DFT results

Within r²SCAN+U, the (100) surface of Mn7SiO16 in Cmmm (remark: may be polar) is found to have a surface energy γ of 1.3 J/m^2.
Within r²SCAN+rVV10, a (100) slab of CsRbCu4F12 in Pmn21, #31 is found to have a surface energy γ of 0.6 J/m^2.
A (221) slab of Cs3BiTe3 in P213, #198 was studied in r²SCAN+rVV10 (remark: perhaps lowered by a distortion), where its surface energy γ equals 0.3 J/m^2.
Within r²SCAN+U, a (001) slab of MnFeF5 in C2/c, #15 is found to have a surface energy γ of 0.5 J/m^2.
Within r²SCAN+U, a (111) slab of NiPdCl4 in P2/m, #10 is found to have a surface energy γ of 0.2 J/m^2.
A (10-14) slab of Ag2Th2N2TeSe in R3m, #160 was studied in r²SCAN, where its surface energy γ equals 0.5 J/m^2.
The (11-26) surface of ZrCo3 in R-3m was studied in r²SCAN, where its surface energy γ equals 2.3 J/m^2.
Within r²SCAN+rVV10, a (12-32) slab of CsBa2Au2Bi in P-3m1, #164 is found to have a surface energy γ of 0.5 J/m^2.
The (311) surface of Co3Si in Fm-3m was studied in r²SCAN, where its surface energy γ equals 2.4 J/m^2.
A (01-1) slab of Cs8CrO5(N3)3F in P1, #1 (no spin) was studied in r²SCAN+rVV10 (remark: may be polar), where its surface energy γ equals 0.3 J/m^2.
Within r²SCAN+rVV10, the (120) surface of LiMo4Co5Ge5 in I-4 (no spin) is found to have a surface energy γ of 2.7 J/m^2.
Within r²SCAN, a (111) slab of Fe3Rh in Fm-3m, #225 is found to have a surface energy γ of 2.6 J/m^2.
The (11-22) surface of Zr6Pb3C2O in P63/mcm was studied in r²SCAN, where its surface energy γ equals 1.4 J/m^2.
Within r²SCAN, a (10-13) slab of Ta9Ir2Cu in P-3c1, #165 is found to have a surface energy γ of 3.0 J/m^2.
The (110) surface of CaCl2 in Fm-3m was studied in r²SCAN, where its surface energy γ equals 0.3 J/m^2.
A (201) slab of In4W8O27 in Cmm2, #35 was studied in r²SCAN, where its surface energy γ equals 0.6 J/m^2.